DFT results

- boron nitride (F-43m), substitutional copper impurity at the boron site, N↑ − N↓ equivalent to 2 μB at q = 0 and 1 μB at q = -1, higher-lying local minimum at q = 0: HSE (remark: the carrier changes its orbital on the way; such barriers missed their lab check, and real ones can be far lower) Marcus barrier for hole capture in charge state -1 1.36 eV
- 4H-silicon carbide, (F_i + v_Si) complex, Si_h site, net magnetic moment 0 μB when the charge is +1 and 1 μB when it is 0: HSE (remark: the same atoms are lower as another defect; the spin is unsure; the carrier changes its orbital on the way; such barriers missed their lab check, and real ones can be far lower) Marcus barrier for hole capture in charge state 0 0.00 eV
- magnesium oxide (MgO), Re_Mg center, total spin moment of 2 μB in the +3 charge state and 3 μB in the +2 charge state: r²SCAN (remark: the carrier changes its orbital on the way; such barriers missed their lab check, and real ones can be far lower) Marcus barrier for hole capture in charge state +2 0.10 eV
- gallium phosphide (GaP), P_i center, total spin moment of 1 μB in the 0 charge state and 0 μB in the -1 charge state: HISS (remark: other motions may carry the capture; such barriers missed their lab check, and real ones can be far lower) Marcus activation energy for electron capture by the defect in charge state 0 0.34 eV
- cubic yttrium oxide, Ni_Y center, at the Y site with 6 O neighbors (average distance 2.28 Å), spin moment 2 μB in the -1 charge state and 1 μB in the -2 charge state, with the -2 charge state in a metastable structure: DD-r²SCAN (remark: a real capture probably passes through an excited state; one vibration describes it poorly; from an extrapolated curve; such barriers missed their lab check, and real ones can be far lower) Marcus activation energy for electron capture by the defect in charge state -1 0.17 eV